Within hybrid DFT (HSE06), rhombohedral BaSrAsCl in R3m, No. 160 is found to have a theoretical smallest direct gap of 2.038 eV.
trigonal Hg₃Cd₃S₂Se₄ in P3̄m1, No. 164 was studied in DFT (r2SCAN) (remark: without LO-TO splitting), where its highest zone-center phonon frequency equals 256 cm⁻¹.
triclinic Be₂AsP₇ in P1, No. 1 was studied in PET-OMAD-S (machine-learned potential) (remark: without LO-TO splitting), where its highest zone-center phonon frequency equals 580 cm⁻¹.
PtS6F2 in C2/m was studied in DD-r2SCANH+SOC, where its theoretical smallest direct gap equals 3.348 eV.
tetragonal CuZrHf₂N in P4/mmm, No. 123 (on the lattice of Hf2ZrAgN) was studied in r2SCAN+SOC, where its density of states within about 0.2 eV of the Fermi level equals 0.437 states/eV per atom.
Within DFT (PBEsol), rhombohedral ZnCd₅MgTe₇ in R3m, No. 160 is found to have an elastic constant C13 of 28.06 GPa, an elastic constant C33 of 69.49 GPa, an elastic constant C44 of 12.47 GPa, a Poisson's ratio (Hill average) of 0.343, a longitudinal speed of sound in a polycrystal of 3.310 km/s and a transverse speed of sound in a polycrystal of 1.617 km/s.
tetragonal Cu₃SbS₄ in I4̄2m, No. 121 (on the lattice of Cu3SbSe4) was studied in r2SCAN+SOC, where its density of states within about 0.2 eV of the Fermi level equals 0.334 states/eV per atom.
MgCd4Hg3Se8 in P3m1 was studied in DFT (PBEsol), where its shear modulus (Hill average) equals 14.16 GPa, its Young's modulus (Hill average) equals 38.86 GPa, its elastic constant C11 equals 71.21 GPa, its elastic constant C12 equals 44.52 GPa, its elastic constant C13 equals 36.45 GPa and its elastic constant C33 equals 79.40 GPa.
monoclinic VZrC in P2₁/m, No. 11 (on the lattice of NbVC) was studied in hybrid DFT (HSE06), where its density of states within about 0.2 eV of the Fermi level equals 0.489 states/eV per atom.
Within r2SCAN-L, trigonal SnCdMgS₃ in P3m1, No. 156 (-0.5% biaxial strain in the (11-20) plane) is found to have a theoretical smallest direct gap of 1.473 eV.
trigonal Mn₂CaO₈ in P3̄m1, No. 164 was studied in optB86b-vdW+U (remark: doubtful), where its hole mass (harmonic mean over directions) equals 2.781 m_e.
monoclinic W₄Zn₃MgO₁₆ in P2, No. 3 was studied in DFT (PBEsol), where its lowest optical phonon at the zone centre (negative if imaginary) equals 88.59 cm⁻¹, its mean electronic relative permittivity equals 5.170 and its long-wavelength refractive index (mean over directions) equals 2.274.
rhombohedral H₃OBr in R3m, No. 160 was studied in RPA@r2SCAN, where its formation energy equals -0.79 eV per atom.
YInNb2O8 in P2 was studied in DFT (r2SCAN), where its mean electron effective mass equals 1.97 electron masses.
trigonal YMgSiGe₂ in P3m1, No. 156 was studied in MACE-MPA-0 (machine-learned potential), where its lowest optical phonon at the zone centre (negative if imaginary) equals 81.05 cm⁻¹.
Within DFT (PBEsol), tetragonal Tl₂MgSiTe₄ in I4̄2m, No. 121 (+3% uniaxial strain along [100]) is found to have an energy relative to the unstrained cell of 2.165 meV/atom and a uniaxial stress, positive in tension of 0.750 GPa.
Within PET-MAD-S 1.6 (machine-learned potential), tetragonal BiCuLi₂S₄ in I4̄2m, No. 121 is found to have an elastic constant C44 of 22.98 GPa, a highest zone-centre vibration of the computed cell of 381.5 cm⁻¹, a Poisson's ratio (Hill average) of 0.319, a longitudinal speed of sound in a polycrystal of 4.086 km/s, a transverse speed of sound in a polycrystal of 2.107 km/s and an elastic Debye temperature of 252.7 K.
rhombohedral MgPb₃S₄ in R3̄m, No. 166 was studied in PET-MAD-S 1.6 (machine-learned potential), where its elastic constant C44 equals 41.43 GPa, its Poisson's ratio (Hill average) equals 0.291, its longitudinal speed of sound in a polycrystal equals 3.881 km/s, its transverse speed of sound in a polycrystal equals 2.107 km/s and its elastic Debye temperature equals 241.2 K.
BeZnGe2As4 in I-4 was studied in hybrid DFT (HSE06), where its lowest optical phonon at the zone centre (negative if imaginary) equals 90.46 cm⁻¹.
CoNi3 in R-3m (+1.6% biaxial strain in the (0001) plane) was studied in r2SCAN+rVV10, where its net magnetic moment equals 1.00 μB per atom. In experiments on unstrained CoNi3 (Fm-3m), the saturation moment per atom is 0.9 μB (extrapolated to 0 K and infinite field, magnetic induction).
Lu3FeSb in Pm-3m was studied in DFT (r2SCAN), where its lowest optical phonon at the zone centre (negative if imaginary) equals 50.85 cm⁻¹.
cubic AlCu in Pm3̄m, No. 221 (+2.4% biaxial strain in the (001) plane, other dimensions held) was studied in EAM (force field), where its energy relative to the unstrained cell equals 27.16 meV/atom and its mean in-plane stress, positive in tension equals 14.02 GPa.
tetragonal AgGdO in P4/nmm, No. 129 was studied in hybrid DFT (HSE06), where its theoretical band gap equals 0.00 eV.
monoclinic Al₂GaInSb₂As₂ in Cm, No. 8 was studied in r2SCAN+D3(BJ)-ATM (remark: doubtful), where its mean electronic relative permittivity equals 11.32 and its long-wavelength refractive index (mean over directions) equals 3.365.
Within DFT (r2SCAN), bcc wolfram (+1% uniaxial strain along [111], other dimensions held) is found to have a resistivity from phonons at 300 K (in the basal plane) of 5.215 μΩ cm, a resistivity from phonons at 300 K (along c) of 5.291 μΩ cm, an electron-phonon coupling constant λ of 0.258 and an electrons' mean free path at 300 K of 18.98 nm. As measured, unstrained W (Im-3m) has an electron–phonon coupling constant of 0.28 (bulk value). As measured, unstrained W (bcc, Im-3m) has a resistivity of 5.6 μΩ cm (298 K) and a resistivity of 5.6 μΩ cm.
Within DFT (PBEsol), trigonal Zn₅MgO₆ in P3̄m1, No. 164 is found to have a theoretical smallest direct gap of 1.276 eV.
Within DFT (r2SCAN), cubic NiRhSrBaO₆ in F4̄3m, No. 216 is found to have a lowest optical phonon at the zone centre (negative if imaginary) of 32.44 cm⁻¹.
Within BEEF-vdW, TaFeRh2 in P4/mmm (on the lattice of TaRuRh2) is found to have a density of states within about 0.2 eV of the Fermi level of 0.866 states/eV per atom, a mean Fermi velocity of 3.482 10⁵ m/s, a spin polarisation near the Fermi level of -29.27 % and a largest spin moment on one atom of 2.443 μB.
trigonal MgRbSbBr₆ in P312, No. 149 was studied in PET-OMat-S (machine-learned potential), where its lowest optical phonon at the zone centre (negative if imaginary) equals 28.67 cm⁻¹.
Within r2SCAN+D3(BJ), NaHClBr in Cm (+0.75% biaxial strain in the (100) plane) (remark: without LO-TO splitting) is found to have a highest zone-center phonon frequency of 1232 cm⁻¹.
Mg2LaYSc2Pt4 in C222 was studied in DFT (PBEsol), where its volume equals 20.8 Å³ per atom.
Within DFT (PBEsol), Mg5S4Se in R3m is found to have a mean electron effective mass of 0.24 electron masses.